First-principles data

According to AM05, the (101) facet of Ba₅O₄ [#87] (9.3 Å thick) has a surface formation energy of 0.62 J/m².